{"formula": "Au2Al2GeO6", "sg": "C2/m", "xc": "HSE06 hybrid DFT", "computed band gap [eV]": 1.94}
{"formula": "YNiCuZn", "sg": "R3m", "case": "+1% uniaxial strain along [11-20]", "xc": "DFT (PBEsol)", "computed band gap [eV]": 0.00}
{"formula": "BaGa2Se4", "sg": "Cccm", "xc": "r2SCAN meta-GGA", "computed band gap [eV]": 2.27}
{"formula": "Ruddlesden-Popper Ba4S10Zr3", "sg": "I4/mmm", "xc": "GW (G0W0 from HSE06)", "computed band gap [eV]": 1.44}